boron arsenide in F-43m, in biaxial tension in (100), equal strains in the plane, free along its normal | r²SCAN | initial biaxial modulus: 323 GPa